First-principles data

r2SCAN+rVV10 gives EtSH adsorbed on amorphous Si2N2O with 1.7 NH2, 3.4 OH and 3.4 NH per nm² (molecularly adsorbed at 0.85 per nm²) (remark: one small patch, and a learned potential made the glass; the surface is metastable, as it has a lower form) a Q$_{Bader}$(adsorbate), net of 0.01 e and an adsorption-induced vacuum level shift of -0.06 eV. vdW-DF2 predicts that aniline adsorbed on W(110), with half a layer of O in threefold hollows (2×1) (molecularly adsorbed at 0.88 per nm²) has a shortest N-W bond length between adsorbate and surface of 2.48 angstrom. ωB97M-V/C-PCM//B3LYP-D4 gives Ge–Ge bond oxidation in GeH$_2$(GeH$_3$)-GeH$_3$ (a germanium cluster model) by H$_2$SO$_5$ in aqueous solution (+3 explicit H2O, [preassociated etchant] = 1 M, one-step oxidation) (remark: this method missed its lab check; B3LYP-D4 and ωB97M-V disagree, so the saddle may be misplaced; probably too high, as this functional overestimates saddles with a long O-O bond; ωB97M-V's barriers for Ge and SiGe are far above those from measured etch rates) a largest free energy barrier at 25 °C measured from the reactants or any preceding minimum of 163.7 kJ/mol and a log10 of the Eyring rate constant per bond (s⁻¹) at 25 °C and 1 M preassociated etchant of -15.9. r2SCAN on HSE06 geometries predicts that Sn on Si's site next to interstitial N in diamond cubic Si [Fd-3m] (charge 0, spin 1/2, about Cs symmetry, nucleus: Si with 1 N at 1.76 Å and 3 Si at 2.33 to 2.44 Å, 3.05 Å from the atom with the most spin) (remark: sensitive to the k-mesh) has an atomic spin population (Voronoi partitioning) of 0.011 electrons. RPBE//rev-vdW-DF2 predicts that SiH2CH3 adsorbed on Si-terminated ZrSi2(021) (axes c < a < b) (remark: the same calculation in rev-vdW-DF2 missed its lab check) has a reaction energy to form it from the gases CH$_4$, SiH$_4$ and H$_2$ of -0.32 eV. r²SCAN predicts that an O atom (bonded to 1 In, 1 Ga and 1 Zn; 3.60 Å from the defect) at interstitial H (charge -1; as a hydroxyl; nearest metals In at 2.4 Å, In at 2.6 Å, Zn at 2.6 Å, In at 2.6 Å and In at 3.3 Å) in amorphous mixed oxide of indium, gallium and zinc in the atomic proportions 2:1:1 (remark: not checked against measurements; a learned potential made the glass; it may ionize in a larger cell; metals trap two of the electrons, and in HSE06 such forms are almost never as stable as charge +1; without the cell's charged background, about 0.2 eV higher per unit of positive charge; with the core hole its sign may differ) has an O 1s binding energy shift in the initial-state approximation, relative to the O mean in the pristine film of -0.14 eV and a change in the atom's initial-state O 1s binding energy on introducing the defect of -0.16 eV. transition-state theory on optB88-vdW//r2SCAN+rVV10 predicts that the reaction [C4H9S]* + HfCl4 → Cl* + [C4H9S]HfCl3 at a full inhibitor layer of butanethiol (bound by BuSH → C4H9S* + H*; 4.4 per nm²), less one molecule per cell, on unpassivated (010)-oriented NiSi (Pnma axes, with b the smallest lattice constant) (1.13 nm² surface unit cell, gas-phase pressure of 10 Pa) (remark: not checked against measurements; from a constrained structure, not a true saddle; the reference layer relaxed to a lower form; the slab has a lower form; with estimated vibrations) has an Arrhenius E$_a$ of the reaction from the adsorbed state at 250 °C of 0.61 eV, a log10 k$_{fwd}$ (k$_{fwd}$ in s⁻¹, adsorbed reactant) at 250 °C of 7.2 and a log10 of the reaction probability at 250 °C of -8.1. rev-vdW-DF2 predicts that cyclo[CH(SiCl)CHCHCHCH]* → cyclo[CH(Si)CHCHCHCH]* + Cl* on Co/Si-terminated CoSi(100) (remark: the saddle has no imaginary mode on a rigid slab; the saddle is mainly another motion than the bond's breaking) has a Cl-Si bond length in the transition state (breaking bond) of 3.97 angstrom, a net charge on the adsorbate at the saddle point (Bader partitioning) of -0.31 e and a ZPE difference between transition state and initial state of -0.01 eV. optB88-vdW on rev-vdW-DF2 geometries predicts that an ordered monolayer of the sulfonic acid C6H6O3S (R-SO3H → RSO3* + ½ H2, R = phenyl) on clean Cu(111) (surface density 4.55 molecules per nm², 2 in each cell) (remark: not checked against measurements; noisy by about 0.05 eV) has a work function of the unfunctionalized surface of 5.08 eV. r²SCAN gives a Ta atom (bonded to 5 N at 2.17 to 2.27 Å and 1 Ta at 2.85 Å; 2.1 Å from the defect's centre; 4.5 Å into the electrode from the electrode's outer plane) at an N vacancy (4.4 Å into the electrode from the electrode's outer plane) in a stack of amorphous HfO$_2$ sandwiched between TaN(001) electrodes with 4.8 additional O atoms/nm² (remark: one small model of the interface; the stack has a lower, rebuilt form) a Ta Bader charge (ground state) of 1.49 e. ωB97M-V/SMD//B3LYP-D4 gives the seventh transition state in the aqueous cleavage of the Si-O bond of Si(NH2)2(OH)-OSiH3 (a cluster model of silicon oxynitride) by water (helped by H3PO4) (3 further explicit waters, etchant at 1 mol/L, associative path; at this point: H transfer) a Si-O WBO (bond to leaving group) of 0.51, an intrinsic atomic orbital partial charge on the central silicon atom of 1.79 e and a leaving O atom charge (IAO) of -0.99 e. rev-vdW-DF2//r2SCAN+rVV10 predicts that AlMe3 adsorbed on fluorinated hexagonal La2O3(0001), with 15.0 F per nm² (molecularly adsorbed at 0.83 per nm²) (remark: not checked against measurements; one of several forms of this termination; the surface is metastable, as it has a lower form) has an adsorption energy with respect to half a free trimethylaluminium dimer of -0.70 eV.